Calculated properties

Ba6Rh5O15 (R32) by r²SCAN -> m<sub>e</sub>* in the ab plane 31 mₑ, effective mass of electrons along the crystallographic c axis 14 mₑ
Ti<sub>6</sub>IrCu (I4/mmm, No. 139) by r²SCAN -> width of the hyperbolic frequency range 0.00 eV, average interband ε₂ between 800 and 2500 nm 52